* TiRh5Ga2 in I4/mmm: r2SCAN reflectance (450 nm) 67 %, reflectance (550 nm) 63 %, reflectance (633 nm) 62 %, reflectance (650 nm) 63 %